DFT results

[r2SCAN+rVV10] RbTl₂SF [P2₁/m, monoclinic]: volume = 27.5 Å³ per atom
[r2SCAN+U] CoHPO4·H2O [R-3]: electrons per atom (filled shells, Co 3d) = 7.2, band centre from the valence band top (filled shells, Co 3d) = -2.25 eV, electrons per atom (filled shells, H 1s) = 0.4, band centre from the valence band top (filled shells, H 1s) = -8.07 eV, electrons per atom (filled shells, P 3p) = 1.1, band centre from the valence band top (filled shells, P 3p) = -5.88 eV